Computed values

r²SCAN+rVV10 run on NbSi2(0001) on top of TaSi2(0001), coincidence cell 2 finished: W_sep = 5.29 J/m², minimum distance across the interface d_min = 2.54 Å, contact potential difference Φ(NbSi2) − Φ(TaSi2) = -0.166 eV